Simulation summary

Crystal	Space group	Functional	Bulk elastic modulus [GPa]
Ga2 Ge2 Y1	P-3m1	r²SCAN	73
Bi3 Mg1 Rh4 Sr2	P-4m2	r²SCAN	87
Ga3 In1 Rh4 Sr2	P-4m2	r²SCAN	101
Zn2TeS	Cm	r²SCAN	61
Ba1 In4 Pt2 Rh1	R-3m	r²SCAN	70
Sc4 Sn1 Zn3	R-3m	r²SCAN	80
Ti2CSb	P63/mmc	r²SCAN	146
Fe1 Rh2 V1	P4/mmm	r²SCAN	215
Ag1 Pt8	P-31m	r²SCAN	250
Al1 La1 N1 Y2	P4/mmm	r²SCAN	84
Hf3TiS8	R-3m	r²SCAN+rVV10	38
Cu2 In1 O4	I4₁/a	r²SCAN	175